Calculated properties

When a tetragonal Ca6MgAl(101) slab (I4/mmm, no. 139) (top layer Ca, then Ca and Mg) is calculated with r²SCAN, the work function is 2.86 eV.